Relaxed structures from a DFT study of these cases:
- interstitial He in NiSi2 (Fm-3m)
- He migration by the interstitial mechanism in NiSi2 (Fm-3m); on the way He takes a site of Si and pushes that atom out

They can include metastable forms, forms that only their symmetry keeps from distorting, and reference structures, such as a clean host or a free molecule. Many lattices were held, and may come from another functional. Learned potentials proposed many of the starting structures, and made any amorphous part.

A supercell (1 He, 64 Ni and 128 Si atoms), relaxed in r2SCAN:
193
Lattice="0 10.7692 10.7692 10.7692 0 10.7692 10.7692 10.7692 0" pbc="T T T"
Ni 8.077 8.077 -0.001
Si 1.325 1.323 1.324
Si 4.062 4.061 1.324
Si 6.734 6.733 1.346
Si 9.421 9.42 1.346
He 2.692 2.689 2.694
Ni 8.078 5.386 2.692
Ni 5.386 8.077 2.692
Ni 10.768 8.076 2.692
Ni 8.076 10.767 2.692
Si 6.735 4.041 4.041
Si 4.041 6.734 4.041
Si 6.734 6.733 4.038
Si 9.423 6.731 4.039
Si 6.731 9.422 4.039
Si 9.421 9.42 4.039
Si 12.114 9.419 4.041
Si 9.419 12.112 4.041
Si 4.062 1.323 4.061
Si 1.324 4.059 4.061
Si 4.062 4.06 4.062
Si 12.094 12.091 4.061
Ni 8.078 2.692 5.386
Ni 5.395 5.394 5.395
Ni 10.769 5.385 5.385
Ni 2.693 8.078 5.386
Ni 8.077 8.077 5.386
Ni 13.462 8.076 5.387
Ni 5.385 10.769 5.385
Ni 10.76 10.759 5.394
Ni 8.076 13.461 5.386
Ni 13.463 13.46 5.398
Si 6.734 1.346 6.734
Si 4.042 4.04 6.735
Si 6.734 4.038 6.734
Si 9.423 4.039 6.731
Si 1.346 6.733 6.733
Si 4.039 6.733 6.733
Si 6.735 6.734 6.735
Si 9.423 6.731 6.731
Si 12.115 6.731 6.731
Si 4.039 9.422 6.731
Si 6.731 9.423 6.731
Si 9.42 9.419 6.734
Si 12.115 9.42 6.734
Si 14.808 9.42 6.733
Si 6.731 12.115 6.731
Si 9.421 12.115 6.733
Si 12.114 12.112 6.735
Si 14.811 12.112 6.735
Si 9.421 14.808 6.733
Si 12.114 14.809 6.734
Ni 8.077 -0.001 8.077
Ni 5.387 2.692 8.078
Ni 10.768 2.692 8.076
Ni 2.693 5.386 8.078
Ni 8.078 5.385 8.077
Ni 13.462 5.386 8.076
Ni -0.001 8.076 8.077
Ni 5.386 8.077 8.077
Ni 10.768 8.076 8.077
Ni 16.155 8.077 8.077
Ni 2.693 10.767 8.076
Ni 8.077 10.768 8.076
Ni 13.462 10.767 8.078
Ni 5.387 13.461 8.076
Ni 10.768 13.461 8.077
Ni 8.077 16.154 8.077
Si 9.421 1.346 9.42
Si 6.732 4.039 9.423
Si 9.421 4.038 9.421
Si 12.114 4.04 9.419
Si 4.039 6.731 9.422
Si 6.731 6.731 9.423
Si 9.42 6.734 9.42
Si 12.115 6.733 9.421
Si 14.808 6.733 9.42
Si 1.346 9.42 9.42
Si 4.039 9.42 9.42
Si 6.735 9.419 9.419
Si 9.423 9.422 9.423
Si 12.115 9.422 9.423
Si 14.809 9.422 9.423
Si 17.5 9.423 9.423
Si 4.041 12.113 9.419
Si 6.734 12.115 9.42
Si 9.423 12.114 9.422
Si 12.115 12.115 9.423
Si 14.808 12.115 9.423
Si 17.501 12.114 9.423
Si 6.734 14.808 9.42
Si 9.423 14.808 9.422
Si 12.115 14.807 9.423
Si 14.808 14.808 9.423
Si 9.423 17.5 9.423
Si 12.115 17.5 9.422
Ni 8.076 2.692 10.767
Ni 5.385 5.385 10.769
Ni 10.761 5.394 10.76
Ni 2.693 8.075 10.767
Ni 8.077 8.076 10.768
Ni 13.462 8.077 10.768
Ni 5.395 10.759 10.759
Ni 10.769 10.768 10.768
Ni 16.154 10.768 10.769
Ni 8.078 13.461 10.767
Ni 13.462 13.461 10.769
Ni 10.769 16.154 10.769
Si 9.42 4.04 12.113
Si 12.093 4.06 12.093
Si 6.732 6.73 12.115
Si 9.421 6.733 12.115
Si 12.114 6.733 12.114
Si 14.81 6.734 12.114
Si 4.042 9.418 12.112
Si 6.734 9.42 12.115
Si 9.423 9.422 12.115
Si 12.115 9.423 12.115
Si 14.808 9.423 12.115
Si 17.5 9.422 12.115
Si 4.062 12.092 12.093
Si 6.735 12.113 12.113
Si 9.423 12.115 12.115
Si 12.115 12.115 12.115
Si 14.808 12.115 12.115
Si 17.5 12.115 12.115
Si 20.189 12.112 12.113
Si 6.735 14.81 12.113
Si 9.423 14.808 12.115
Si 12.116 14.808 12.115
Si 14.808 14.808 12.115
Si 17.5 14.808 12.115
Si 9.423 17.5 12.115
Si 12.115 17.5 12.115
Si 14.808 17.5 12.115
Si 12.114 20.188 12.113
Ni 8.077 5.386 13.462
Ni 13.462 5.395 13.463
Ni 5.387 8.075 13.462
Ni 10.768 8.077 13.461
Ni 8.078 10.767 13.461
Ni 13.462 10.768 13.461
Ni 5.399 13.462 13.461
Ni 10.769 13.461 13.461
Ni 16.155 13.461 13.462
Ni 21.526 13.459 13.462
Ni 13.462 16.154 13.462
Ni 13.463 21.524 13.462
Si 9.421 6.733 14.808
Si 12.114 6.734 14.81
Si 6.734 9.42 14.808
Si 9.423 9.422 14.808
Si 12.115 9.422 14.808
Si 14.808 9.423 14.808
Si 6.736 12.113 14.81
Si 9.423 12.115 14.808
Si 12.116 12.115 14.808
Si 14.808 12.115 14.808
Si 17.5 12.115 14.808
Si 9.423 14.808 14.808
Si 12.116 14.808 14.808
Si 14.808 14.808 14.808
Si 17.5 14.808 14.808
Si 20.189 14.809 14.81
Si 12.116 17.5 14.808
Si 14.808 17.5 14.808
Si 17.501 17.5 14.808
Si 14.811 20.187 14.81
Ni 8.077 8.077 16.155
Ni 10.769 10.768 16.154
Ni 13.462 13.462 16.154
Ni 16.155 16.154 16.154
Ni 21.529 16.163 16.163
Ni 16.164 21.529 16.163
Si 9.423 9.423 17.5
Si 12.115 9.422 17.5
Si 9.423 12.114 17.5
Si 12.116 12.115 17.5
Si 14.808 12.115 17.5
Si 12.115 14.808 17.5
Si 14.808 14.808 17.5
Si 17.501 14.808 17.5
Si 14.809 17.5 17.5
Si 17.501 17.5 17.5
Si 20.189 17.503 17.503
Si 17.504 20.189 17.503
Si 12.114 12.113 20.188
Si 14.811 14.81 20.188
Si 17.504 17.503 20.189
Si 20.189 20.188 20.189
Ni 13.462 13.461 21.526
Ni 16.164 16.163 21.529
Ni 21.529 21.528 21.528
